Computed values

[GGA-PBEsol] cubic boron monoarsenide in F4̄3m, no. 216, Al-on-B substitution, zero net charge: distance from Al to As (the 4 nearest As) = 2.30 Å, stretching force constant between Al and As (the 4 nearest As) = 12.1 eV/Å²
[r2SCAN on HSE06 geometries] diamond cubic elemental silicon in Fd3̄m, no. 227, pair made of a lattice vacancy and Sn on a lattice site, charge -1, spin 1/2, about C2h symmetry, nucleus: Si with 4 Si at 2.36 to 2.38 Å, 6.69 Å from the atom with the most spin, mean of 2 alike (remark: sensitive to the k-mesh): net spin on the atom (in its Voronoi cell) = -0.005 electrons
[r²SCAN] titanium monoaluminide in P4/mmm, no. 123, C interstitial, lowest-energy site, C coordinated by 2 Al and 4 Ti (remark: run without spin, though r2SCAN would give the crystal moments): shortest C-Al distance = 2.05 Å, shortest C-Ti distance = 2.07 Å, distance of C from the nearest ideal Ti site = 1.99 Å
[PBEsol + Boltzmann transport with a constant mean free path] Li3Pd in Fm-3m, r2SCAN structure (remark: the same calculation in r2SCAN missed its lab check): apparent carrier density from the size of the mean Hall coefficient at 295 K = 2.37 ×10²² cm⁻³, Hall mobility at 295 K per nm of mean free path = 2.01 cm²/(V s)
[LAK on r2SCAN geometries] In-Ga-Zn oxide (amorphous, 3:1:1 metal atomic ratio), In atom (bonded to 5 O at 2.06 to 2.18 Å), no defects, quench #3 (remark: such values missed their lab check, which had only other elements; a learned potential made the glass): quadrupole coupling C_Q of ¹¹⁵In = 253 MHz
[r2SCAN+rVV10] Y,Nb:HfO₂, orthorhombic Pbcn, 12.5% Y + 12.5% Nb on cation sites, fully relaxed Hf₂₄Y₄Nb₄O₆₄ supercell, one special quasi-random structure: mean Bader charge of Y = 2.26 e, mean Bader charge of Hf = 2.73 e, mean Bader charge of Nb = 2.90 e, mean Bader charge of O = -1.35 e
[r2SCAN+rVV10 with PBEsol's Born charges and ε∞] perovskite compound BaZrO₃, film orientation: (110), biaxial strain: 0%, space group: C2/c, axes: pseudocubic with a ≤ b, single domain, fixed strain, 0 K (remark: not checked against measurements; its symmetry isn't settled): permittivity between fields of ±1 MV/cm (normal to the film) = 50.1, polarization induced by 1 MV/cm (normal to the film) = 4.35 μC/cm², energy density stored at 1 MV/cm (normal to the film) = 2.16 J/cm³
[DD-RSH-CAM] 2H-tungsten(IV) sulfide in P6₃/mmc, no. 194, Rh-on-W substitution (remark: less sure for a partly filled d or f shell; a charge may not be stable): transition level above valence band (+1/0) = 0.06 eV, transition level below conduction band (+1/0) = 1.55 eV
[r2SCAN+rVV10//rev-vdW-DF2] the reaction SiI2N(CH3)2* → N(CH3)2* + SiI2* on Si-terminated TaSi2(10-12) (remark: not checked against measurements): reaction energy (each species adsorbed separately) = 0.02 eV
[PBEsol (partly with r2SCAN force constants) + T-matrix] cubic indium monophosphide in F4̄3m, no. 216, In vacancy, defect charge of -3 (remark: not checked against measurements; the defect's scattering is probably a little low; a weak resonance can come from the cell's size; the change in the bonds probably reaches beyond the atoms calculated; from a small supercell, whose images affect the defect strongly; a lower structure may have been missed; this charge state may not be the stable one): resonant phonon-scattering frequency = 2.8 THz
[B2GP-PLYP-D3(BJ)//ωB97X-D3(BJ)] polar dissociation of an isolated CFClBr molecule to CFBr⁺ and Cl⁻ by electron impact (remark: not checked against measurements): thermochemical threshold energy at 0 K = 8.81 eV
[r²SCAN] sinoite (disilicon dinitride oxide), pair made of a missing O atom and a F-on-O substitution, defect charge of -1 (remark: such values missed their lab check): initial-state N 1s binding-energy shift from the perfect crystal (one atom 2.2 Å from the defect's centre) = -0.99 eV, initial-state N 1s binding-energy shift from the perfect crystal (one atom 2.5 Å from the defect's centre) = -0.69 eV, initial-state N 1s binding-energy shift from the perfect crystal (one atom 2.6 Å from the defect's centre) = -0.96 eV, initial-state N 1s binding-energy shift from the perfect crystal (one atom 2.7 Å from the defect's centre) = -0.57 eV, initial-state N 1s binding-energy shift from the perfect crystal (one atom 3.0 Å from the defect's centre, the lower in value of 2 sorts there) = -0.89 eV, initial-state N 1s binding-energy shift from the perfect crystal (one atom 3.0 Å from the defect's centre, the higher in value of 2 sorts there) = -0.55 eV
[HSE] near-interfacial oxygen vacancy in the Si₄O₅N₂/Si(001) system, layer: amorphous Si₄O₅N₂, distance from interface 2: 2.7 Å, bonded atoms: 2 Si (remark: one site in one model; one charge is only metastable; a lower state of another sort isn't counted; this method missed its lab check): mass-weighted displacement ΔQ between the charge states (+2/+1) = 3.1 amu^½ Å
[HSE06 on r2SCAN geometries (VASP)] SiC in P63mc, B on C's site at the triple Shockley stacking fault (5,3) on (0001), 4H polytype, Zhdanov numbers counted towards the Si face, charge -1 (remark: not checked against measurements; uncertain by about 0.01 eV from the potential step across the fault): segregation energy (on the site nearest the fault plane, negative if bound, from the bulk's cubic site, from the side of the polar fault on which the guest's energy is lower) = 0.065 eV
[LAK on r2SCAN geometries] amorphous GaZnO_x (Ga/Zn = 1/2), O atom (neighbours Zn at 1.93 Å (which has 3 O), Zn at 2.04 Å (4 O), Zn at 2.07 Å (4 O), Zn at 2.11 Å (4 O); 2.14 Å from the defect) at an O vacancy (charge +1; the missing O was bonded to 4 Zn; nearest metals Zn at 1.8 Å, Zn at 2.2 Å, Zn at 2.2 Å, Zn at 2.5 Å and Zn at 3.3 Å) (remark: a learned potential made the glass; it may ionize in a larger cell; this form is never the stable one in HSE06): net s spin on the atom (in its PAW sphere) = 0.010 electrons, net p spin on the atom (in its PAW sphere) = 0.052 electrons
[harmonic transition-state theory on RPBE//rev-vdW-DF2] SiHN(CH₃)₂* dissociation to SiN(CH₃)₂* and H* on C54-phase TiSi₂(131) with mixed Si/Ti termination (indexed with a < b < c): log10 of the forward rate constant in s⁻¹ (200 °C) = 8.5, log10 of the forward rate constant in s⁻¹ (300 °C) = 9.4, log10 of the forward rate constant in s⁻¹ (400 °C) = 10.1, log10 of the backward rate constant in s⁻¹ (300 °C, per site at unit coverages) = 9.2
[scalar-relativistic ωB97M-V] isolated neutral Ca–Cu atom pair, lowest state found, referenced to the free atoms (remark: not checked against measurements): interaction energy (0.5 Å apart) = 1082.2 eV, interaction energy (0.6 Å apart) = 563.9 eV, interaction energy (0.7 Å apart) = 312.1 eV, interaction energy (0.8 Å apart) = 185.1 eV, interaction energy (0.9 Å apart) = 115.4 eV, interaction energy (1 Å apart) = 73.54 eV
[r2SCAN ΔSCF on r2SCAN+rVV10 geometries] clean (110) surface of RuAl, Cl atom (in Cl3Hf; bonded to Hf; Cl-Hf 2.38 Å) of reacted HfCl4 (split into Cl3Hf (on Al and Ru) and Cl (on Al and Ru)), coverage = 1.00/nm2 (remark: not checked against measurements; other products may be lower): core-level Cl 2p3/2 binding-energy shift (relative to Cl bonded to Hf in gaseous HfCl4, after adding the adsorbate-free surface's work function) = -2.77 eV, initial-state part of the Cl 2p3/2 shift (relative to Cl bonded to Hf in gaseous HfCl4, after adding the adsorbate-free surface's work function) = -0.43 eV, final-state (screening) part of the Cl 2p3/2 shift (relative to Cl bonded to Hf in gaseous HfCl4, after adding the adsorbate-free surface's work function) = -2.34 eV
[r2SCAN+rVV10//rev-vdW-DF2] the reaction Ta(CH3O)2(NH)* + H* → Ta(CH3O)(NH)* + CH3OH* on N-terminated ε-TaN(10-11) (remark: the same calculation in rev-vdW-DF2 missed its lab check; the saddle is only one stage's, and another may be higher; DFT didn't follow the whole path): activation barrier from the separately adsorbed reactants = 3.14 eV
[r2SCAN on r2SCAN+rVV10 geometries] phosphorus-doped oxide (PSG) with 1 P per 8 Si (Si₃₂P₄O₇₄ cell), one Xe atom (remark: not checked against measurements; the glass is a bond-switching model; in some cells counted from a lower form of the glass): solution energy at the lowest site (from the free gas, negative if bound, median over 5 cells) = 0.19 eV
[r²SCAN] anatase titanium(IV) oxide, Ni-on-Ti substitution, global-minimum configuration found for each charge state (remark: not checked against measurements): relaxation volume (charge -2, Fermi level at the valence band top) = 1.3 Å³, relaxation volume (charge -2, Fermi level at the conduction band bottom) = 2.4 Å³
[RPA+rSE@PBEsol//r2SCAN+rVV10] SiH3(NMe2) adsorbed on hydroxylated monoclinic HfO2(-111), with 2.3 terminal OH and 2.3 bridging OH per nm², coverage 0.76 per nm², intact (remark: not checked against measurements): adsorption energy (negative if bound) = -1.46 eV
[GGA-PBEsol] cuprite dicopper oxide, interstitial In diffusion, path: the lowest for long-range travel, charge +1 (remark: a rival form or path lies close; not checked against measurements): migration volume (positive if pressure raises the barrier) = -9.1 Å³, slope of the migration barrier with tensile biaxial strain in the (001) plane (minimum over orientations) = -51 meV/%, slope of the migration barrier with tensile biaxial strain in the (001) plane (maximum over orientations) = 61 meV/%, slope of the migration barrier with tensile strain under uniaxial stress along [110] (minimum over orientations) = -68 meV/%, slope of the migration barrier with tensile strain under uniaxial stress along [110] (maximum over orientations) = 53 meV/%
[r2SCAN+rVV10 on rescaled rev-vdW-DF2 geometries] subsurface H migration toward the (111) surface of Ir, H_sub → H_ads between lowest-energy sites, starting depth ≤ 2.15 Å, weakest-bound of 6 adatoms per cell (10.3 nm⁻²), the rest coadsorbed (remark: not checked against measurements; metastable, as a structure with another adatom moved lies lower; a lower route may have been missed; the saddle leads to a state with another adatom moved): overall barrier (without zero-point energy) = 0.05 eV